Fe5MnTa2B2 (P4/mbm, no. 127) by r2SCAN meta-GGA => avg. Bader vol. (Ta) 12.7 Å3, avg. Bader vol. (Mn) 11.2 Å3, avg. Bader vol. (Fe) 11.2 Å3, avg. Bader vol. (B) 8.3 Å3
C3H11Br3InNSi (P21/c, no. 14) by HSE06 hybrid DFT => theoretical E_g 4.72 eV
C12H12ClCuN5O6 (P-1, no. 2) by r2SCAN+rVV10 => E_hull 429 meV per atom, cohesive energy 4.69 eV/atom, D_calc 1.95 g/cm^3
Y4Pt2Ga5 (P2/m) by r2SCAN meta-GGA => electronic DOS at the Fermi energy 0.52 per eV per atom
Sc6CuP2 (P-62m) by r2SCAN meta-GGA => real part of the dielectric function at 633 nm -0.87, ε_2 at 633 nm 13
AlGa2Ni5 (I4/mmm, no. 139) by r2SCAN meta-GGA => avg. Bader vol. (Ni) 12.6 Å3, avg. Bader vol. (Ga) 11.4 Å3, avg. Bader vol. (Al) 5.7 Å3
InZr2Hf3 (Cmmm, no. 65) by r2SCAN meta-GGA => bare conduction-electron plasma energy E_p 3.16 eV, smallest principal value of unscreened ħω_p 2.89 eV, lowest plasmon energy 16.61 eV, LSPR quality factor −ε′/ε″ (λ = 633 nm) 0.21, total solar absorptance of an opaque surface 40 %, luminous transmittance T_lum for a 10 nm thin film 25 %
K2CoAgH6 (P-3m1) by r2SCAN meta-GGA => ΔE(VB1–VB2) 0.00 eV